Simulation summary

O3 on EtCp-precovered Ir(111) (1.2 EtCp/nm²), 1.61 nm² cell by r2SCAN+rVV10//rev-vdW-DF2 (remark: the same calculation in rev-vdW-DF2 missed its lab check on clean surfaces; an adsorbed state may be short-lived; it may split as it lands) → chemisorption or physisorption energy (negative if bound) -3.39 eV